{"formula": "monoclinic Cd(NO3)Br", "sg": "Cc", "xc": "r2SCAN+rVV10", "magnetic moment [μB/atom]": 0.00}
{"formula": "tetragonal RaAu2Si2 (radium gold silicide)", "sg": "I4/mmm", "xc": "DFT (r2SCAN)", "magnetic moment [μB/atom]": 0.00}
{"formula": "monoclinic Na3(BF4)F2", "sg": "P21/m", "xc": "r2SCAN+rVV10", "magnetic moment [μB/atom]": 0.00}
{"formula": "monoclinic LiAuAs2I8", "sg": "P2", "xc": "DFT (r2SCAN)", "magnetic moment [μB/atom]": 0.00}
{"formula": "orthorhombic intermetallic La2Au", "sg": "Cmcm", "xc": "DFT (r2SCAN)", "magnetic moment [μB/atom]": 0.00}
{"formula": "tetragonal SrAl2Te4 (strontium aluminum telluride)", "sg": "I422", "xc": "DFT (r2SCAN)", "magnetic moment [μB/atom]": 0.00}
{"formula": "orthorhombic AuCl (aurous chloride)", "sg": "Cmme", "xc": "vdW-DF-cx", "magnetic moment [μB/atom]": 0.00}
{"formula": "orthorhombic PdCl2 (palladous chloride)", "sg": "Pnnm", "xc": "DFT-PBE", "magnetic moment [μB/atom]": 0.00}
{"formula": "FeMo2S4", "sg": "C2/c", "xc": "DFT (r2SCAN)", "magnetic moment [μB/atom]": 0.00}
{"formula": "tetragonal BaCd2As2 (barium cadmium arsenide)", "sg": "I4/mmm", "xc": "DFT (r2SCAN)", "magnetic moment [μB/atom]": 0.00}
{"formula": "Te3Cl2", "sg": "C2221", "xc": "r2SCAN+D4", "magnetic moment [μB/atom]": 0.00}
{"formula": "tetragonal La2Yb2Sb3 (lanthanum ytterbium antimonide)", "sg": "I-4", "xc": "DFT (r2SCAN)", "remark": "the magnetic order is undecided", "magnetic moment [μB/atom]": 0.00}
{"formula": "cubic intermetallic VCuBe4", "sg": "F-43m", "xc": "DFT (r2SCAN)", "magnetic moment [μB/atom]": 0.00}
{"formula": "tetragonal RbCl3 (rubidium chloride)", "sg": "P4/mmm", "xc": "r2SCAN+rVV10", "magnetic moment [μB/atom]": 0.00}
{"formula": "monoclinic La2HgS2Br4", "sg": "C2/m", "xc": "DFT (r2SCAN)", "magnetic moment [μB/atom]": 0.00}
{"formula": "tetragonal intermetallic MgIr4Al3", "sg": "P4/mmm", "xc": "DFT (r2SCAN)", "magnetic moment [μB/atom]": 0.00}